## sodium octafluorotantalate (C2/c), -2% biaxial strain in the (100) plane
GGA-PBEsol results
theoretical electronic band gap: 5.02 eV

## Sb2Ga3As5 (Imm2)
evGW0@r2SCAN results
remark: doubtful: differences from other cells or methods may come from unequal k-meshes, smearings or other settings
theoretical electronic band gap: 1.12 eV

## Ni2GeSe4 (Fd-3m)
GGA-PBEsol results
D(E) averaged from about 0.4 eV below to about 0.4 eV above E_F: 0.632 states/eV per atom

## calcium pyrotantalate (Fd-3m), -1.6% uniaxial strain along [111]
GGA-PBEsol results
m_h* (harmonic average over directions): 1.590 mₑ
total energy per atom referenced to zero strain: 2.999 meV/atom
σ (uniaxial, tension positive): -4.392 GPa

## NaSrPbNbO6 (F-43m)
GGA-PBEsol results
lowest q = 0 optical phonon frequency ν_opt (minus sign if imaginary): -163.9 cm⁻¹
direction-averaged optical dielectric constant: 5.280
mean long-wavelength refractive index: 2.298
birefringence (n_e − n_o): 0.000

## C32H22CuN8O4S4 (P1), at 4 GPa
HSE06+D3(BJ) results
remark: doubtful: the cell isn't fully relaxed
m_h* (harmonic average over directions): 2.893 mₑ
largest local magnetic moment (spin contribution): 0.454 Bohr magnetons

## Cu2Ge (P-62m)
LDA results
D(E) averaged from about 0.2 eV below to about 0.2 eV above E_F: 0.280 states/eV per atom
energy relative to the Fm-3m phase: 13.40 meV/atom

## Sc5BiSe4 (Immm), -0.5% biaxial strain in the (001) plane
HSE results
theoretical electronic band gap: 0.00 eV

## Cr2NiAu (P4/mmm), +2.4% uniaxial strain along [110]
MN15-L results
D(E) averaged from about 0.4 eV below to about 0.4 eV above E_F: 1.031 states/eV per atom
largest local magnetic moment (spin contribution): 3.664 Bohr magnetons

## LaInOSe2 (P4/nmm)
r²SCAN results
m_h* (harmonic average over directions): 0.582 mₑ

## Nb4Ag3 (P6/mmm)
r²SCAN results
density: 9.308 g/cc
average nearest-neighbor distance: 2.657 Å
a-axis length: 5.245 Å
c: 5.206 Å
average nearest-neighbor distance at the 4-coordinate Ag site: 2.622 Å

## Mn6Fe3Co2Ni (Cm), Cm order with 33% unlike pairs
r²SCAN results
D(E) averaged from about 0.4 eV below to about 0.4 eV above E_F: 1.270 states/eV per atom
relative energy vs. the Cm ordering with 67% heteroatomic pairs: -0.305 meV/atom

## Sn6S5 (C2/m), +1.6% uniaxial strain along [001]
CHGNet 0.3.0 (machine-learned potential) results
remark: doubtful: it relaxed to a cell whose proportions differ from the given one's by over 8%
total energy per atom referenced to zero strain: 0.039 meV/atom
σ (uniaxial, tension positive): 0.031 GPa

## AuPbSeF (P4/nmm)
HSE results
theoretical E_g (direct): 1.684 eV
m_h* (harmonic average over directions): 0.406 mₑ

## PbZnSSe (Cm)
GGA-PBEsol results
density: 6.553 g/cc
average nearest-neighbor distance: 2.501 Å
a-axis length: 15.00 Å
b-axis length: 3.916 Å
c: 6.797 Å
angle β between the conventional lattice vectors a and c: 103.2 degrees

## CoI3 (C2/m), +0.8% uniaxial strain along [010]
LDA results
volume: 27.5 A^3/atom

## YScAu2Cd2 (P4/mmm), +1.5% biaxial strain in the (110) plane
r²SCAN results
out-of-plane strain ε_⊥ for the (110) orientation: -1.013 %

## Ta3Cr5 (P4/mmm)
MACE-MPA-0 (machine-learned potential) results
G_H: 83.15 GPa
VRH-averaged elastic modulus E: 223.0 GPa
C11: 418.4 GPa
C12: 142.4 GPa
C13: 155.7 GPa
C33: 365.3 GPa

## ordered CoGa0.8Al0.2 (P4/mmm), +1.5% uniaxial strain along [110]
r²SCAN results
total energy per atom referenced to zero strain: 2.281 meV/atom
σ (uniaxial, tension positive): 4.066 GPa

## Cs2InSb (P21/m), -0.5% uniaxial strain along [010]
AM05 results
volume: 48.1 A^3/atom

## YUO4 (P4/mmm), +2.4% biaxial strain in the (001) plane
HSE results
remark: doubtful
D(E) averaged from about 0.2 eV below to about 0.2 eV above E_F: 0.122 states/eV per atom
electron spin polarization in an energy window around E_F: 100 %

## Au2MnGeSe4 (I-42m)
r²SCAN results
formation energy per atom: -0.26 eV/atom

## CuBi3O6 (P2/m)
MACE-MPA-0 (machine-learned potential) results
volume: 15.2 A^3/atom

## Lu2YAlO6 (R-3)
SevenNet-0 (machine-learned potential) results
formation energy per atom: -3.38 eV/atom